| crystal | theory | remark | result |
|---|---|---|---|
| Sb lattice diffusion in face-centred cubic Cu | PBEsol | the same calculation in r2SCAN missed its lab check | Q = E_f + Em (E_f = 0 if no defect must form) 1.73 eV |
| GB diffusion of Si in bcc Mo (along the Σ5(310)[001] STGB) | r²SCAN | this method missed its lab check | activation enthalpy of diffusion in the [001] direction, including any defect formation enthalpy 2.30 eV; activation enthalpy of diffusion in the [1-30] direction, including any defect formation enthalpy 2.30 eV; activation energy in the easiest direction minus the bulk value -1.94 eV; segregation-corrected activation energy difference, Qgb + E_seg − Q_bulk (easiest direction) -2.51 eV |